* ordered InP0.2As0.8 (space group I-4, No. 82), tellurium-on-arsenic substitution, 8.33% Te: PBEsol+D3(BJ) calculated HOMO-LUMO gap 0.000 eV
* Ge13Si (space group R3m), Ga substituting for Ge (site 12 of 13), 7.69% Ga: r²SCAN calculated HOMO-LUMO gap 0.000 eV
* ordered In0.375Al0.625P (space group Cm, No. 8), neutral indium self-interstitial, 32-atom cell: PBE calculated HOMO-LUMO gap 0.000 eV
* hexagonal diamond silicon, under -1.5% of biaxial strain in the (0001) plane: GFN1-xTB (tight binding) calculated HOMO-LUMO gap 0.000 eV
* ordered Ga0.75Al0.25As (space group Amm2, No. 38), neutral arsenic-on-aluminum antisite, 32-atom cell: PBE calculated HOMO-LUMO gap 0.000 eV
* ordered WSe1.75Te0.25 (space group Cm, No. 8), neutral selenium-on-tungsten antisite (site 4 of 4), 24-atom cell: PBEsol calculated HOMO-LUMO gap 0.000 eV
* stannite-type Cu2CdSnTe4, neutral copper-site vacancy, 32-atom cell: LDA+U calculated HOMO-LUMO gap 0.000 eV
* vacancy-ordered double perovskite Rb2SnCl6 (space group Fm-3m), neutral Cl-on-Sn antisite, 36-atom cell: HSE06@PBE calculated HOMO-LUMO gap 1.389 eV, net spin magnetization integrated over the cell 1 μB, largest single-site spin moment (m_max) 0.183 μB
* Sn2S3Se (space group Ima2), neutral Se interstitial, 24-atom cell: PBEsol calculated HOMO-LUMO gap 0.071 eV
* BiSbTe2 (space group P3m1, No. 156), arsenic-on-antimony substitution (site 1 of 3), 1 in 9: PBE+D3 calculated HOMO-LUMO gap 0.053 eV
* Mo4SSe3Te4 (space group P3m1, No. 156), bromine-on-tellurium substitution (site 4 of 4), 1 in 12: rVV10 calculated HOMO-LUMO gap 0.000 eV
* Cd3ZnS2Se2 (space group P3m1, No. 156), gallium-on-zinc substitution, 1 in 4: PBEsol (remark: doubtful: the moment doesn't fit the electron count, so bands are partly filled on this k-mesh) calculated HOMO-LUMO gap 0.000 eV